| Compound | Method | Remark | Thermodynamic energy threshold E_thr at 0 K [eV] |
|---|---|---|---|
| the gas-phase dissociative ionization e⁻ + InMe3(CO) → InMe2(CO)⁺ + CH3 + 2 e⁻ | CCSD(T)//ωB97X-D3(BJ) | not checked against measurements | 8.38 |
| gas-phase dissociative ionization e⁻ + NbEtF4 → NbEtF3⁺ + F + 2 e⁻ | PBE0-D3(BJ)//ωB97X-D3(BJ) | not checked against measurements | 12.52 |